NbP (No. 109), +1.6% (001) biaxial strain, out-of-plane dimension fixed by DFT-PBEsol -> total energy per atom referenced to zero strain 11.87 meV atom⁻¹, mean biaxial stress (tension positive) 7.752 GPa